Calculated properties

the zirconium vanadium carbide ZrV2C2 (space group Immm, No. 71) was studied in r2SCAN meta-GGA, where its mean atomic volume equals 12.3 Å³ per atom.
C2N2Te2 (space group P212121, No. 19) (under an applied pressure of 4 GPa) was studied in r2SCAN+D3(BJ), where its mean atomic volume equals 19.6 Å³ per atom.